Calculations on a Ti atom (in Br3Ti; bonded to 3 Br, and to 4 Si and 3 Co of the surface) of reacted TiBr4 (split into Br3Ti (on Co and Si) and Br (on Co and Si)) on CoSi2(111) without adsorbates, its outer trilayer consisting of one Co plane between two Si planes (θ = 0.91 nm⁻²) with RPBE ΔSCF on r²SCAN+rVV10 geometries (remark: its lab check passed, but had no case like this; its calibration, in a metal, may not carry over; other products may be lower; less sure for a transition metal in a compound) yield a Ti 2p3/2 core-level binding energy relative to E_F (calibrated against one experimental peak) of 454.65 eV.
With DD-PBE0 on HSE06 geometries, we obtain for a Sr-on-Hf substitution adjacent to a Sc-on-Hf substitution (Sr_Hf–Sc_Hf) in ordered Hf0.5Zr0.5O2 (space group Pc) (polar orthorhombic phase, Hf and Zr in alternate (001) planes, charge 0, spin 1/2, about C1 symmetry, nucleus: Hf with 7 O at 2.02 to 2.24 Å, 2.1 Å from the atom with the most spin) (remark: a lower, rearranged state exists) a site spin magnetisation (Voronoi-cell integration) of -0.012 electrons.
With HSE06 on r²SCAN geometries, we obtain for an O atom (bonded to 2 In and 2 Zn; 3.87 Å from the defect) at an O vacancy holding one H (charge +1; as H on metal; the missing O was bonded to 3 In and 2 Zn; nearest metals Zn at 1.9 Å, In at 2.1 Å, In at 2.5 Å, In at 2.7 Å and Zn at 2.7 Å) in amorphous In-Zn-O with In:Zn = 1:2 (remark: such values missed their lab check; a learned potential made the glass) a ¹⁷O quadrupolar coupling constant C_Q of 4.63 MHz.
With HSE, we obtain for Al on Zr's site next to Y on Zr's site in monoclinic ZrO2 (space group P21/c) (charge -1, spin 1/2, about C1 symmetry, nucleus: Al with 6 O at 1.86 to 2.12 Å, part of the defect, 1.89 Å from the atom with the most spin) (remark: this charge is never the stable one) a quadrupole coupling constant C_Q(²⁷Al) of -3.01 MHz, an electric field gradient asymmetry parameter of 0.53, a site spin magnetisation (Voronoi-cell integration) of -0.005 electrons, an atomic s spin population ρ_s (PAW sphere) of -0.002 electrons, a p-orbital spin population in the atom's PAW sphere of -0.003 electrons and an atomic d spin population ρ_d (PAW sphere) of -0.001 electrons.
Calculations on the reaction Hf(CH3O)(MeCp)2* → Hf(CH3O)(MeCp)* + (MeCp)* on Si-terminated HfSi(210) (axes b < c < a) with RPBE//rev-vdW-DF2 (remark: DFT didn't follow the whole path) yield an intrinsic activation energy of the surface step, from the adsorbed reactant of 0.74 eV.
With r²SCAN ΔSCF on HSE06 geometries, we obtain for an O atom (bonded to 4 Hf at 1.95 to 2.36 Å; 3.0 Å from the defect's centre; 2.7 Å into the monoclinic HfO2 from the interface) at an O vacancy (charge +2; 3.5 Å into the monoclinic HfO2 from the interface) in a stack of monoclinic-phase (001) HfO2 on top of a-SiO2 (remark: atoms' shifts narrowly missed their lab check; one small model of the interface; atoms move off their sites; the defect has rebonded away from its first site) an O 1s core-level shift relative to the same atom in the defect-free structure of 1.28 eV.
Calculations on the band of the bend of OH bonded to two Hf (the 2nd highest in wavenumber of 3 such; one mode per cell) at the reacting site after the step N-H* + HfCl4 → N-HfCl3* + HCl on aminated monoclinic HfO2(001), with 3.8 bridging NH2 and 3.8 bridging OH per nm² (1.1 nm² cell) with r²SCAN+rVV10 (remark: not checked against measurements; the product may have lower forms) yield an IR intensity per cell with the field normal to the surface of 0.2 km/mol.
With r²SCAN with semicore states, we obtain for an O atom (bonded to 1 In, 1 Ga and 1 Zn at 1.82 to 2.14 Å) (the lower in coupling of 2 such) in amorphous In-Ga-Zn-O (In:Ga:Zn = 3:2:1) (defect-free, melt-quenched sample 6) (remark: such values missed their lab check; a learned potential made the glass) a ¹⁷O quadrupolar coupling constant C_Q of 4.57 MHz.
With r²SCAN+rVV10, we obtain for wurtzite AlN with Mg on 12.5% of the cation sites and compensating vacancies on 4.17% of the N sites (stress-free, one quasi-random Al42Mg6N46 cell, uniform polarization reversal through the layered hexagonal structure) (remark: this method missed its lab check; real films switch at far lower fields) an intrinsic coercive field for forward switching, from the steepest slope of the energy path of 22.8 MV/cm and a homogeneous-switching coercive field from the path's steepest slope, backward of 22.7 MV/cm.
Calculations on Cl atom transfer from adsorbed Al(CH2CHCH2)Cl to the Al-terminated NiAl(100) surface, leaving Al(CH2CHCH2)* with harmonic transition-state theory on optB88-vdW//rev-vdW-DF2 (remark: the same calculation in rev-vdW-DF2 missed its lab check on barriers) yield a log10 of the forward rate coefficient in s⁻¹ at 200 °C of 9.5, a log10 of the forward rate coefficient in s⁻¹ at 300 °C of 10.0, a log10 of the forward rate coefficient in s⁻¹ at 400 °C of 10.4 and a log10(k_rev/s⁻¹) at 300 °C, per site at unit coverages of 8.6.
Calculations on a Zn atom (bonded to 4 O; 3.66 Å from the defect) at an O vacancy (charge 0; the missing O was bonded to 1 In and 3 Zn; nearest metals Zn at 1.6 Å, Zn at 2.1 Å, Zn at 2.3 Å, In at 2.6 Å and Zn at 3.3 Å) in amorphous In-Zn oxide (In:Zn = 1:5) with r²SCAN (remark: not checked against measurements; a learned potential made the glass; with the core hole its sign may differ) yield an initial-state Zn 1s core-level shift (CLS) from the mean Zn binding energy in the defect-free film of -0.27 eV and a Zn 1s binding energy shift in the initial-state approximation, relative to the same atom without the defect of -0.01 eV.
With HISS, we obtain for an Y-on-Ti substitution (Y_Ti) in anatase TiO2 (M_tot = 1 μ_B at q = 0, M_tot = 0 μ_B at q = -1) (remark: the same atoms are lower as another defect; such values missed their lab check) a reorganization energy in charge state 0, from the optimized geometry of charge state -1 of 1.67 eV, a S_HR in charge state 0, from the geometry of charge state -1 of 41, an effective harmonic phonon energy of the q = 0 potential energy curve in the 0/-1 configuration coordinate diagram of 37 meV, a reorganization energy in charge state -1, from the optimized geometry of charge state 0 of 1.72 eV, a S_HR in charge state -1, from the geometry of charge state 0 of 40 and an effective harmonic phonon energy of the q = -1 potential energy curve in the 0/-1 configuration coordinate diagram of 39 meV.
Calculations on the Re_5 cluster on the clean wurtzite ZnO(10-10) surface (lowest-lying isomer found, unreacted with the support) with r²SCAN+rVV10 (remark: this method missed its lab check; rests on an intact structure that is metastable against reacting with the surface) yield an energy gain per atom on clustering of isolated adatoms (positive if clustering is favourable) of 2.86 eV, an energy to remove one atom from the cluster as an isolated adatom of 3.72 eV, a formation energy per atom with respect to bulk metal of 2.94 eV, a binding energy per atom relative to free atoms (positive = bound) of 5.02 eV and an energy cost of dividing into two surface-bound clusters with 3 and 2 atoms of 4.48 eV.
Calculations on an added sulfur atom in amorphous TiN (averaged over cells, tunneling neglected) with PBEsol + harmonic transition-state theory on rescaled r²SCAN geometries and vibrations (remark: not checked against measurements; a site's energy may be too low, if the glass itself settled; a most stable site has a host atom moved to another place, and a lower one may have been missed; an unconverged hop may be higher; one hop may have a higher saddle; mostly host atoms move at a saddle, so the prefactor is poor; for H in metallic glasses such barriers are mostly above the measured ones; a learned potential made the glass; may be off by several orders of magnitude) yield a log₁₀(D/m² s⁻¹) at 25 °C of -89.1, a log₁₀(D/m² s⁻¹) at 100 °C of -72.6 and a log₁₀(D/m² s⁻¹) at 400 °C of -43.4.
Calculations on S on O's site in α-Al2O3 (space group R-3c) with r²SCAN yield a number of singly occupied orbitals in the +5 charge state of 1 and a m_loc(S), q = +5, PAW-sphere projection of 0.41 μ_B.
With PBEsol ΔSCF on r²SCAN+rVV10 geometries, we obtain for a Ti atom (bonded to 4 O) of intact adsorbed Ti(OiPr)4 on pristine Ir(111) (θ = 0.63 nm⁻²) (remark: not checked against measurements; less sure for a transition metal in a compound) a core-level Ti 2p3/2 binding-energy shift (relative to Ti bonded to 4 O in gaseous Ti(OiPr)4, after adding the adsorbate-free surface's work function) of -0.37 eV.
Calculations on the reaction NH3(g) + CH3* → NH2* + CH4(g) (exchange with a surface group; the molecule's H atom bonds to the surface group's C atom, and the rest of the molecule stays on the surface) at a surface Ga atom on otherwise clean (10-10) surface of GaN subjected to −1.5% strain in the surface plane (co-adsorbed H on an adjacent N, slab supercell with 1.28 nm² surface area per side) with r²SCAN+rVV10 (remark: the saddle covers only a later part of the step) yield a zero-point vibrational contribution to the activation energy out of the adsorbed precursor state of -0.15 eV and a change in the transition-state energy on including ZPE, versus separated reactants of -0.02 eV.
With r²SCAN, we obtain for substitutional Sn adjacent to substitutional In (Sn_Si–In_Si) in Si-I (M_tot = 1 μ_B at q = 0, M_tot = 0 μ_B at q = -1) (remark: the pair isn't bound at some charges; such energies were too low in their lab check) a vertical luminescence energy for conduction-band electron capture, initial defect charge 0 of 0.44 eV, a vertical excitation energy from the defect level to the CBM, initial charge state -1 of 0.62 eV, a vertical emission energy for radiative hole capture at charge state -1 of 0.16 eV and a vertical absorption energy for exciting a valence band electron to the defect at charge 0 of 0.33 eV.
Calculations on H2O2* → 2 OH* on Cp-precovered Rh(111) (1.9 Cp/nm²) (A = 1.57 nm²) with rev-vdW-DF2 (remark: this method missed its lab check on clean surfaces' barriers; any barrier to entering the layer is left out) yield a TS energy vs. gas-phase reactant of -0.70 eV.
With binary-encounter-Bethe (BEB) theory on Hartree-Fock orbitals with an ωB97M-V threshold, we obtain for gaseous OsOCl4 (name: tetrachlorooxoosmium) (remark: not checked against measurements) an electron-impact total ionization cross section (TICS) at 12 eV of 0.144 Å².
With LAK on r²SCAN geometries, we obtain for an In atom (bonded to 5 O; 3.27 Å from the defect) at interstitial H (charge -1; as H on metal; nearest metals Ga at 1.5 Å, Ga at 1.7 Å, Ga at 2.9 Å, In at 3.0 Å and In at 3.3 Å) in amorphous In-Ga-O with In:Ga = 1:1 (remark: such values missed their lab check, which had only other elements; a learned potential made the glass; usually not the lowest form at this charge; the sign means little, as η is near 1) a C_Q(¹¹⁵In) of -196 MHz.
With HISS, we obtain for an O vacancy with added H and OH near the interface of SiO2 on Si0.75Ge0.25(001) strained to Si (depth in Si0.75Ge0.25 = 0.3 Å, relative to interface 1) (remark: one site in one model; shallow levels aren't counted; a lower structure may be missing) a q (E_VBM ≤ E_F ≤ E_CBM, Si0.75Ge0.25) of 0.00 e.
With HSE, we obtain for a Pd-on-Ge substitution (Pd_Ge) in argutite (GeO2) (charge -1, spin 1/2, about C2h symmetry, nucleus: O with 2 Ge at 1.80 Å and 1 Pd at 2.08 Å, 2.08 Å from the atom with the most spin, mean of 2 alike) a p-orbital spin population in the atom's PAW sphere of 0.080 electrons.
With r²SCAN, we obtain for an O atom (bonded to 3 Ga and 1 Zn; 2.95 Å from the defect) at an O vacancy (charge 0; the missing O was bonded to 2 Ga; nearest metals Ga at 1.7 Å, Ga at 1.7 Å, Zn at 2.7 Å, Ga at 2.9 Å and Zn at 3.1 Å) in amorphous In-Ga-Zn-O (In:Ga:Zn = 1:4:1) (remark: not checked against measurements; a learned potential made the glass; with the core hole its sign may differ) an initial-state O 1s core-level shift (CLS) from the mean O binding energy in the defect-free film of -0.54 eV and an O 1s binding energy shift in the initial-state approximation, relative to the same atom without the defect of 0.09 eV.